First-principles data

## body-centered cubic elemental potassium
PBE+D3(BJ) results
bulk modulus B: 4 GPa
measured: bulk modulus 3.2 GPa (isothermal)

## rhombohedral perovskite potassium metaniobate, +1% [0001] uniaxial strain
GW (G₀W₀@PBE) results
calculated direct gap Eg,dir: 4.899 eV

## Mg2OsH6 (space group Fm-3m)
GGA-PBEsol results
lowest ω_opt(Γ) (< 0 if imaginary): 180.6 1/cm

## La2CdMoO6 (space group R-3)
GGA-PBE results
N(E) within ~0.2 eV of EF: 0.397 states/eV per atom
electron spin polarization in an energy window around EF: 100 %
maximum site-projected spin moment: 1.405 Bohr magnetons

## CaGeMoO6 (space group P312), on the lattice of SrGeMoO6
GGA-PBE results
electron effective mass: 0.81 m_e

## InGaPAs (space group P3m1), +2% biaxial strain in the (0001) plane
GGA-PBE results
unit-cell parameter a: 4.207 Å
cell parameter along the c axis: 13.53 Å
calculated density: 4.651 g/cc
mean nearest-neighbour distance: 2.513 Å
shortest bond length from In to its first coordination sphere: 2.576 Å
largest In–ligand distance in the first coordination shell: 2.682 Å

## cubic lanthanum aluminum oxide, +1% equibiaxial strain in (001)
HSE results
calculated band gap: 4.64 eV
measured: unstrained LaAlO3 (perovskite, R-3c): band gap 5.6 eV

## InTaS2Se2, sheet
HSE03 results
calculated direct gap Eg,dir: 0.832 eV